crystal  symmetry  case  method  remark  result
C dangling bond back-bonded to three Si atoms near the interface of SiO2 on the polar (0001) and (000-1) faces of 4H-SiC  -  0.8 Å into the 4H-SiC from interface 2, the C face, (000-1), of 4H-SiC against SiO2, total charge 0, reaction: C-H + H2O → C-OH + H2  RPBE  one path at one site in one model; not checked against measurements  forward barrier height 3.83 eV; back-reaction barrier, E_b,rev 1.72 eV; ΔE = E_final − E_initial 2.11 eV
LaCl3(10-10)  -  reaction La* + Cl* + CH4(g) → La(CH3)* + HCl(g) at a top La atom (originally bonded to 8 Cl), 1.96 nm² cell  rev-vdW-DF2//r2SCAN+rVV10  not checked against measurements  ΔE_uptake of the ligand 2.85 eV
tritantalum pentanitride  Cmcm  Ru_i center, in the growth that favours it most, with chemical potentials relative to the elements of 0 eV for Ru  r2SCAN with HSE06 band edges  a lower state may be missing; not checked against measurements  defect formation energy ΔH_D,q (q = +4, E_F = E_V) -2.56 eV; defect formation energy ΔH_D,q (q = +3, E_F = E_V) -1.87 eV; defect formation energy ΔH_D,q (q = +2, E_F = E_V) -1.26 eV; defect formation energy ΔH_D,q (q = +1, E_F = E_V) 0.01 eV; defect formation energy ΔH_D,q (q = 0, E_F = E_V) 1.86 eV; defect formation energy ΔH_D,q (q = -1, E_F = E_V) 4.34 eV
elementary step CH3CH* + * → CH3C* + H* on Co(0001)  -  -  RPBE//rev-vdW-DF2  -  E_TS − E_IS, with the adsorbed reactant as initial state 0.12 eV
dissociation of BOC(CH3)(CHC(CH3)(O))* into acac* and B* on Mo(321)  -  acac: acetylacetonate  RPBE//rev-vdW-DF2  not checked against measurements  energy change of the surface reaction, each species adsorbed on its own -0.12 eV
clean W(110)  -  (ethylcyclopentadienyl)(pyrrolyl)ruthenium adsorbed, 1.13 nm² cell  r2SCAN+rVV10  crowded by its periodic images; the adsorbed molecule has a nearly broken bond  dipole moment change per cell upon adsorption (positive end outward = positive) 0.92 e Å; Φ(with adsorbate) − Φ(without adsorbate) -1.48 eV; zero-point vibrational energy correction to E_ads -0.14 eV; harmonic adsorption entropy at 250 °C and 1 bar -202 J/(mol K)
gas-phase dissociative ionization e⁻ + Al(NEt2)3 → Al(NEt2)2 + NEt2⁺ (rearranged) + 2 e⁻  -  -  PBE0-D3(BJ)//ωB97X-D3(BJ)  not checked against measurements  0 K thermochemical threshold energy 8.91 eV
isolated neutral Si–Cu atom pair  -  lowest electronic state found, relative to the separate atoms  scalar-relativistic Hartree-Fock  not checked against measurements  pair interaction energy at an interatomic distance of 1.8 Å 1.073 eV; pair interaction energy at an interatomic distance of 2 Å -0.083 eV
Al-terminated θ-CuAl2(001) under a thin melt-quenched TiN layer  -  layer of 44 atoms per nm², mean of 2 samples, 144 Å² surface cell  LAK + Boltzmann transport  the same calculation in r2SCAN missed its lab check on pure metals; a learned potential made the layer; so thin a layer can crystallize, which makes the result depend on the cell  diffusivity of surface scattering, 1 - p (0 if perfectly specular) 0.653; thickness-normalized surface resistivity contribution, Δρ·t per surface, thick film 13.21 μΩ cm nm
boron nitride  P6_3/mmc  layered hexagonal structure, in tension along [0001], other stresses relaxed  r2SCAN+rVV10  -  lateral strain normal to both the tensile axis and [2-1-10] at 15% elongation 0.0 %; lateral strain normal to both the tensile axis and [2-1-10] at 17.5% elongation 0.0 %; lateral strain normal to both the tensile axis and [2-1-10] at 20% elongation 0.0 %
rutile TiO2 with 4 In for Ti and 2 O vacancies in 8 formula units  -  lowest arrangement found, stress-free, space group Imma  r2SCAN+rVV10  not checked against measurements; the rutile cell is probably only metastable  average bond length d_av of In 2.135 Å; length of the shortest bond to any indium atom 2.098 Å; In effective coordination number 5.5; largest indium shift from the ideal position 0.27 Å; average bond length d_av of Ti 1.879 Å; length of the shortest bond to any titanium atom 1.768 Å
amorphous InGaZnO4 of low density (5.53 g/cm³)  -  In atom (bonded to 6 O; to 5 O without the defect; 2.79 Å from the defect) at interstitial H (charge -1; as a hydroxyl; nearest metals Zn at 2.4 Å, Ga at 2.5 Å, In at 2.5 Å, In at 2.8 Å and Ga at 3.2 Å)  HSE06 on r2SCAN geometries  such values missed their lab check, which had only other elements; a learned potential made the glass; metals trap two of the electrons, and in HSE06 such forms are almost never as stable as charge +1; includes a lasting rearrangement of the glass  ¹¹⁵In NQCC (C_Q) -294 MHz
amorphous SiO2 with 4.1 OH per 100 Å² of surface  -  MoCl5 adsorbed on a full inhibitor layer of trimethoxy(phenyl)silane (bound by SiPh(OMe)3 + H* → SiC8H11O2* + CH4O; 2.1 per nm²), 1.45 nm² cell  r2SCAN+rVV10  one patch of a glass that a learned potential made; the slab has a lower form  shortest distance from the molecule's Cl to an inhibitor's H 2.70 Å; precursor Mo height above the top non-hydrogen atom of the undisturbed layer -0.6 Å; adsorbate net charge from Bader analysis -0.03 e
gaseous MoCpH(CO)  -  name: carbonyl(cyclopentadienyl)hydridomolybdenum  B2GP-PLYP-D3(BJ)//ωB97X-D3(BJ)  not checked against measurements; a ground state's spin is unsure  adiabatic electron affinity 1.38 eV; VDE (anion) 1.88 eV
gaseous NbOBr3  -  name: tribromooxoniobium  B2GP-PLYP-D3(BJ)//ωB97X-D3(BJ)  not checked against measurements  first vertical ionization energy 10.81 eV; adiabatic ionisation energy 10.66 eV; vertical electron affinity 1.66 eV; adiabatic electron affinity 2.20 eV; VDE (anion) 2.51 eV
gaseous NiMe2⁺  -  doublet, cation of: dimethylnickel  ωB97X-D3(BJ)  -  Ni–C distance (center to ligand) 1.888 Å; C-Ni-C bond angle 87 deg
Rh2Si  Pnma  Cl_Si center  r2SCAN + defect scattering theory  not checked against measurements  direction-averaged residual resistivity per atomic percent in the dilute limit 45.8 μΩ cm per at.%; dilute-limit defect resistivity per at.% for current along a 51.4 μΩ cm per at.%; specific residual resistivity along the b axis (dilute limit) 46.9 μΩ cm per at.%; specific residual resistivity along the c axis (dilute limit) 39.2 μΩ cm per at.%
F atom loss from gaseous PFBr2 to form PBr2  -  -  r2SCAN-D4//ωB97X-D3(BJ)  not checked against measurements  ΔE_diss(0 K) 4.80 eV
wurtzite AlN alloyed with Ca and Sn at 4.17% and 4.17% of the cation sites, respectively  -  stress-free, one quasi-random Al44Ca2Sn2N48 cell  r2SCAN+rVV10  -  static dielectric constant perpendicular to c at fixed strain 8.12; static dielectric constant parallel to c at constant strain, ε_∥^S 9.72
gaseous TaCl4(OSiH3)  -  name: tetrachloro(siloxo)tantalum  B2GP-PLYP-D3(BJ)//ωB97X-D3(BJ)  not checked against measurements  first vertical ionization energy 10.93 eV; adiabatic ionisation energy 9.80 eV; vertical electron affinity 1.84 eV; adiabatic electron affinity 2.17 eV; VDE (anion) 2.53 eV
reaction cyclo[CH2CH2CH2CH2CH2]* → cyclo[CH2CH2CH2CH2CH]* + H* on Si-terminated ZrSi2(021) (axes c < a < b)  -  -  r2SCAN+rVV10//rev-vdW-DF2  the same calculation in rev-vdW-DF2 missed its lab check; the barrier may be too low, as DFT didn't follow the whole path  E_TS − E_IS, with the adsorbed reactant as initial state 1.21 eV; E_TS − E(gas-phase reactant) 0.79 eV
wurtzite gallium mononitride  -  F_i center, net spin 0 μB at charge +1 and 1 μB at charge 0  HSE06  one charge is never the lowest (negative U); one vibration describes it poorly; such values missed their lab check  1D effective phonon energy ħΩ, charge +1, +1/0 CCD 35 meV; 1D effective phonon energy ħΩ, charge 0, +1/0 CCD 32 meV
decomposition of adsorbed BC to B and C adatoms on the Al-terminated (110) face of Al3Ti  -  -  r2SCAN+rVV10//rev-vdW-DF2  not checked against measurements; the surface itself rearranges  energy change of the surface reaction, each species adsorbed on its own 1.75 eV
H2* → 2 H* on Ru(0001)  -  -  harmonic transition-state theory on rev-vdW-DF2  this method missed its lab check on barriers; it probably has a faster way to split  common logarithm of the rate constant of the back reaction in s⁻¹ per site, at 300 °C and unit coverages 7.5; log10 of the reactive sticking probability at 300 °C 0.0